DFT results

crystal & case & theory & remark & result \\
\hline
a-Si:H with C_H = 10 at.% (simulation cell: H$_{12}$Si$_{108}$) & reaction Si-H + H2 → Si-H + H2 of one molecule with one Si-H bond, at one 1.5 Å bond picked for a low product, with the attacked Si bonded to 1 H and 3 Si, and the leaving H to 1 Si & PBE0-D3(BJ) on r2SCAN+rVV10 geometries & barely checked against measurements; a learned potential made the glass; other bonds change too; probably about 0.2 eV too low, to judge by coupled cluster on molecules & reaction barrier measured from the molecule's most stable state beside the bond 2.53 eV \\
pristine Cu(111) & reaction HfCp(OMe)3 → Hf(C5H5)(OMe)2* + OMe* (HfCp(OMe)3 = (cyclopentadienyl)trimethoxohafnium), 0.88 nm² supercell & rev-vdW-DF2//r2SCAN+rVV10 & r2SCAN+rVV10 missed its lab check on barriers; crowded by its periodic images & activation barrier from the adsorbed state 0.65 eV; transition-state energy referenced to the reactants at infinite separation -0.17 eV \\
bare Si(001)-2×1 surface with one C atom buried just below the reaction site & reaction PH3(g) → PH2* + H* (dissociative adsorption) at the two atoms of one dimer (bare Si and bare Si), 2.36 nm² surface cell & RPBE//r2SCAN+rVV10 & r2SCAN+rVV10 missed its lab check on barriers; the adsorbed state is at another site & activation energy from the adsorbed state 0.69 eV \\
methylated amorphous SiO$_{2}$ with 2.8 Si-CH$_{3}$/nm² and 1.4 OH/nm² (model of SiOCH) & reaction O-H* + Si(OH)(OtBu)3 → O-Si(OtBu)3* + H2O (Si(OH)(OtBu)3 = tris(tert-butoxy)(hydroxy)silane), 1.45 nm² supercell & rev-vdW-DF2//r2SCAN+rVV10 & r2SCAN+rVV10 missed its lab check on barriers; one patch of a glass that a learned potential made; the slab may have a lower form & activation barrier from the adsorbed state 1.61 eV; transition-state energy referenced to the reactants at infinite separation 0.62 eV \\
Si(111) with every top Si atom bearing a single H & etch step (*Si)SiHF2 + HF(g) + H2O(g) → *SiH + H2O(g) + SiHF3(g) (HF breaking the last Si-Si back bond, with H2O as the proton's relay), 1.15 nm² surface cell & ωB97M-V//r2SCAN+rVV10 & r2SCAN+rVV10 missed its lab check on barriers & activation energy from the adsorbed state 1.17 eV; energy of the TS referenced to the separated reactants 0.38 eV; reverse activation energy from the adsorbed products 2.18 eV \\
otherwise bare Si$_{0.5}$Ge$_{0.5}$(001)-2×1 surface, biaxially strained by −2.0% to match the in-plane lattice of Si & reaction H* + H* → H2(g) (recombinative desorption) at neighbouring atoms of two dimers in one row (Si-H and Ge-H), 2.36 nm² surface cell & r2SCAN+rVV10 & this method missed its lab check on barriers; a higher saddle may lie on the way; one random arrangement of the alloy & E$_{a}$ 2.36 eV; reverse activation energy from the adsorbed products 0.80 eV \\
a-Al$_{2}$O$_{3}$ with a surface OH coverage of 7.2 per nm² & reaction O-H* + MoOCl4 → O-MoOCl3* + HCl at a full inhibitor layer of acetylacetone (enol) (bound by Hacac + OH* → C5H7O2* + H2O; 3.6 per nm²), 1.11 nm² supercell & optB88-vdW//r2SCAN+rVV10 & not checked against measurements; from a constrained structure, not a true saddle; one patch of a glass that a learned potential made; the adsorbed precursor is ionized, so this holds only at about one per cell; the slab has a lower form & activation barrier from the adsorbed state 2.06 eV \\
AlN(000-1) surface with hydrogen adatoms & reaction H(g) + H* → H2(g) (abstraction by a radical) at a surface N atom, H on 3 of every 4 surface atoms, 1.00 nm² slab cell & RPBE//r2SCAN+rVV10 & r2SCAN+rVV10 missed its lab check on barriers & activation energy from the adsorbed state 0.24 eV; apparent barrier referenced to separated reactants 0.31 eV; reverse activation energy from the adsorbed products 0.33 eV; energetic span δE, max(E$_{j}$ − E$_{i}$) with state j after state i, desorption included 0.31 eV \\
2×1 reconstruction of the clean Ge(001) surface & reaction AsH3(g) → AsH2* + H* (dissociative adsorption) at neighbouring atoms of two dimers in one row (bare Ge and bare Ge), 2.56 nm² surface cell & rev-vdW-DF2//r2SCAN+rVV10 & r2SCAN+rVV10 missed its lab check on barriers & activation energy from the adsorbed state 0.45 eV; apparent barrier referenced to separated reactants -0.17 eV; activation energy for the back reaction 1.03 eV \\
(01-12) InF$_{3}$ surface & ligand transfer F* + AlCl(CH3)2 → Cl* + AlF(CH3)2, which hands Cl to a top In atom (originally bonded to 6 F), 1.17 nm² surface cell & ωB97M-V//r2SCAN+rVV10 & r2SCAN+rVV10 missed its lab check on barriers; a higher saddle may lie on the way; a lower path may exist; the barrier may be largely the molecule's release from another site; the saddle may be that of another motion & activation energy from the adsorbed state 0.85 eV; energy of the TS referenced to the separated reactants -1.25 eV \\
(100) HfF$_{4}$ surface & ligand transfer F* + SiHCl(CH3)2 → Cl* + SiHF(CH3)2, which hands Cl to a top Hf atom (originally bonded to 6 F), 1.52 nm² surface cell & ωB97M-V//r2SCAN+rVV10 & r2SCAN+rVV10 missed its lab check on barriers & activation energy from the adsorbed state 0.86 eV; energy of the TS referenced to the separated reactants -0.20 eV; reverse activation energy from the adsorbed products 0.89 eV; highest overall barrier between any state and a later state, with the desorption step counted 0.94 eV \\
monoclinic HfO$_{2}$(-111), hydroxylated (2.3 nm⁻² terminal OH, 2.3 nm⁻² bridging OH, 2.3 nm⁻² H$_{2}$O) & etch step *Hf + *OH + HF(g) + HF(g) → *Hf-F + HF(g) + H2O(g) (HF turning OH into H2O, with a second HF as the proton's relay), 1.31 nm² surface cell & HSE06-D3(BJ)//r2SCAN+rVV10 & not checked against measurements; a barrierless path may exist; a higher saddle may lie on the way; a lower path may exist; the saddle covers only a later part of the step & activation barrier relative to the initial state 0.04 eV; energy of the TS referenced to the separated reactants -2.20 eV \\
clean GaAs(001)-c(4×4)β & reaction HCl(g) → Cl* + H* (dissociative adsorption) at the two atoms of one dimer (bare As and bare As), the dimer is the middle one of its block, 1.28 nm² cell & rev-vdW-DF2//r2SCAN+rVV10 & r2SCAN+rVV10 missed its lab check on barriers & activation energy from the adsorbed state 0.80 eV; apparent barrier referenced to separated reactants 0.62 eV; activation energy for the back reaction 0.16 eV; maximum uphill energy along the reaction pathway, from any state to any later one 0.80 eV \\
hydroxylated MgO(111), with 13.1 bridging OH per nm² & reaction O-H* + MoO2Cl2 → O-MoO2Cl* + HCl (first ligand exchange), 0.91 nm² cell & ωB97M-V//r2SCAN+rVV10 & r2SCAN+rVV10 missed its lab check on barriers & activation energy from the adsorbed state 0.37 eV; apparent barrier referenced to separated reactants -0.82 eV; reverse activation barrier with an intermediate as starting state 0.77 eV; energetic span δE, max(E$_{j}$ − E$_{i}$) with state j after state i, desorption included 0.40 eV \\
bare WC(0001), ending in W & reaction SiMe3(NMe2) → SiC4H12N* + CH3* (SiMe3(NMe2) = (dimethylamino)trimethylsilane), 0.88 nm² supercell & rev-vdW-DF2//r2SCAN+rVV10 & r2SCAN+rVV10 missed its lab check on barriers; a lower, reacted state exists & activation barrier from the adsorbed state 0.58 eV \\
β-Si$_{3}$N$_{4}$(0001) with NH$_{2}$ and NH coverages of 6.0 and 6.0 nm⁻² & etch step (*N)2(*NH)SiH + H2O(g) → (*N)2(*NH)Si(OH) + H2(g) (H2O replacing H), 1.50 nm² surface cell & HSE06-D3(BJ)//r2SCAN+rVV10 with a CCSD(T) cluster correction & r2SCAN+rVV10 missed its lab check on barriers & activation energy from the adsorbed state 2.36 eV; ΔE‡ measured from the separated reactants 1.80 eV; reverse activation energy relative to the adsorbed products 3.18 eV \\
2×1 reconstruction of the clean Si(001) surface & reaction PH3(g) → PH2* + H* (dissociative adsorption; PH2 goes to the Si atom and H to the P atom) at the two atoms of one dimer (bare Si and bare P), 2.36 nm² surface cell & HSE06-D3(BJ)//r2SCAN+rVV10 & r2SCAN+rVV10 missed its lab check on barriers; a lower path may exist; its electronic state is in doubt; the adsorbed state is at another site & activation energy from the adsorbed state 1.20 eV \\
HfSiO$_{4}$ glass & reaction Si-O + H2O → Si-OH + H-O of one molecule with one Si-O bond, scissile bond of 1.68 Å chosen to give a low-energy product, attacked Si center 4-fold coordinated by O, departing O 2-fold by Si with a bond angle of 130° & r2SCAN+rVV10 & barely checked against measurements; a learned potential made the glass; other bonds change too; probably about 0.2 eV too low, to judge by coupled cluster on molecules; the search is unsure in glasses with a metal; includes the molecule's move from another atom, where it may react more easily & reaction barrier measured from the molecule's most stable state beside the bond 3.15 eV \\
pristine W(110) & reaction iPrOH → C3H7O* + H* (by C-H scission; iPrOH = isopropanol), 1.13 nm² supercell & RPBE//r2SCAN+rVV10 & r2SCAN+rVV10 missed its lab check on barriers; a lower path may exist & activation barrier from the adsorbed state 0.93 eV; transition-state energy referenced to the reactants at infinite separation 0.66 eV \\
Ru(0001), with a quarter layer of O in hcp hollows (2×2) & reaction aniline → C6H7N* (in which its C bonds to the surface's O), 1.01 nm² cell & optB88-vdW//r2SCAN+rVV10 & r2SCAN+rVV10 missed its lab check on barriers & activation barrier from the adsorbed state 1.23 eV; transition-state energy referenced to the reactants at infinite separation -0.41 eV \\
Nb(110) with a terrace Cl coverage of 0.8 nm⁻² & etch step *NbOCl + *Cl → NbOCl2(g) (the Nb is an adatom, and takes Cl from the terrace), 1.23 nm² surface cell & rev-vdW-DF2//r2SCAN+rVV10 & not checked against measurements; the saddle may be that of another motion & E$_{a}$ 0.45 eV; E$_{TS}$ − E$_{intermediate}$ for the reverse step 0.33 eV \\
Ta$_{2}$O$_{5}$ glass & reaction Ta-O + NH3 → Ta-NH2 + H-O of one molecule with one Ta-O bond, at the bond with the lowest TS energy found & PBE0-D3(BJ) on r2SCAN+rVV10 geometries & barely checked against measurements; a learned potential made the glass; probably about 0.2 eV too low, to judge by coupled cluster on molecules; the search is unsure in glasses with a metal; the attacked bond doesn't fully break; a higher saddle may lie on the way & reaction barrier measured from the molecule's most stable state beside the bond 0.82 eV \\
pristine Mo(110) & reaction Mo(PhEt)2 → C16H19Mo* + H* (by C-H scission; Mo(PhEt)2 = bis(ethylbenzene)molybdenum) at a full inhibitor layer of acetic acid (bound by AcOH → C2H3O* + O* + ½ H2; 3.9 per nm²), less one molecule per cell,, 1.54 nm² supercell & r2SCAN+rVV10 & not checked against measurements; an unconfirmed saddle; the adsorbed precursor is ionized, so this holds only at about one per cell; the inhibitors move aside, over an unknown barrier & activation barrier from the adsorbed state 0.51 eV \\
InGaZnO$_{4}$ glass & reaction In-O + H2O → In-OH + H-O of one molecule with one In-O bond, one reaction site selected for a low transition state, bond length 2.13 Å, 5 O on the attacked In, 1 Ga and 2 In on the leaving O, angles to that bond at O of 94° and 120° & r2SCAN+rVV10 & barely checked against measurements; a learned potential made the glass; other bonds change too; probably about 0.2 eV too low, to judge by coupled cluster on molecules; the search is unsure in glasses with a metal; includes the molecule's move from another atom, where it may react more easily; the attacked bond doesn't fully break & reaction barrier measured from the molecule's most stable state beside the bond 0.80 eV \\
2×1-reconstructed Si(001), otherwise H-terminated & reaction SiHCl3(g) → SiHCl2* + Cl* (dissociative adsorption; SiHCl2 goes to the Sn atom and Cl to the Si atom) at the two atoms of one dimer (bare Si and bare Sn), 2.36 nm² surface cell & HSE06-D3(BJ)//r2SCAN+rVV10 with a ωB97M-V cluster correction & r2SCAN+rVV10 missed its lab check on barriers & activation energy from the adsorbed state 0.57 eV; apparent barrier referenced to separated reactants 0.03 eV; activation energy for the back reaction 2.06 eV; maximum uphill energy along the reaction pathway, from any state to any later one 0.57 eV \\
fluorinated monoclinic ZrO2(-111), with 18.0 F per nm² & etch step HBr(g) → Br (on 1 Zr) + H (on 1 O) (HBr splitting its H-Br bond, starting over Zr and O), 1.33 nm² surface cell & r2SCAN+rVV10 & not checked against measurements; a lower path may exist; a surface atom is also pulled from its site; the surface is metastable, as it has a lower form & activation energy from the adsorbed state 1.51 eV; ΔE‡ measured from the separated reactants 1.16 eV; energy barrier for the reverse reaction 0.28 eV; largest energy rise from any state to a later one on the reaction profile (overall barrier) 1.51 eV \\
fluorinated rutile SnO2(110), with 4.7 terminal F and 4.7 bridging F per nm² & etch step *SnF + HF(g) → *SnF-F + H (on 1 O) (HF splitting its H-F bond), 1.29 nm² surface cell & r2SCAN+rVV10 & not checked against measurements; sensitive to the slab's thickness & activation energy from the adsorbed state 1.58 eV; ΔE‡ measured from the separated reactants 1.09 eV; energy barrier for the reverse reaction 0.10 eV \\
Co(0001) with 4.8 Br per nm² on its terrace & etch step *CoBr + *Br → CoBr2(g) (the Co is an adatom, and takes Br from the terrace), 0.84 nm² cell & RPBE//r2SCAN+rVV10 & not checked against measurements & E$_{a}$ 0.05 eV \\
otherwise bare Si$_{0.75}$Ge$_{0.25}$(001)-2×1 surface, biaxially strained by −1.0% to match the in-plane lattice of Si & reaction Cl* + H* → HCl(g) (recombinative desorption) at the two atoms of one dimer (Si-Cl and Ge-H), 2.36 nm² surface cell & RPBE//r2SCAN+rVV10 & r2SCAN+rVV10 missed its lab check on barriers; no saddle was found; one random arrangement of the alloy & E$_{a}$ 1.76 eV; energetic span δE, max(E$_{j}$ − E$_{i}$) with state j after state i, desorption included 1.81 eV \\
clean Si(001)-2×1, strained by +3.0% in its plane & reaction 2 As (top layer) → As2(g) + a dimer vacancy (desorption of a group V dimer) at the two atoms of one dimer (bare As and bare As), 2.51 nm² cell & rev-vdW-DF2//r2SCAN+rVV10 & not checked against measurements; no saddle was found & activation barrier from the start of the path 4.70 eV; energetic span δE, max(E$_{j}$ − E$_{i}$) with state j after state i, desorption included 4.86 eV \\
amorphous Si$_{2}$N$_{2}$O (1.7 NH$_{2}$/nm², 3.4 OH/nm², 3.4 NH/nm²) & reaction O-H* + GeCl4 → O-GeCl3* + HCl, 1.18 nm² supercell & r2SCAN+rVV10 & this method missed its lab check on barriers; includes a surface proton's move; its edge-sharing tetrahedra may be unusually reactive; one patch of a glass that a learned potential made; the slab has a lower form & activation barrier from the adsorbed state 0.80 eV \\
bare TiN(100) & reaction TiI4 → TiI3* + I*, 1.16 nm² cell & r2SCAN+rVV10 & this method missed its lab check on barriers & activation barrier from the adsorbed state 0.75 eV; transition-state energy referenced to the reactants at infinite separation -3.74 eV \\